First-principles data

| crystal | symmetry | system | method | calculated VBM–CBM gap [eV] |
|---|---|---|---|---|
| NaHg | Cmcm | - | PBE | 0.00 |
| thallium bismuth telluride (TlBiTe2) | - | (11-20) slab, thickness ≈ 11 Å, Lu substituted for the outermost Bi | PBEsol | 0.43 |